- Au₁₂Cu₆Li (space group R3̄), (112̄0) facet: r²SCAN work function 4.45 eV
- Al₈In (space group I4/mmm): r²SCAN magnetic moment 0.00 μB per atom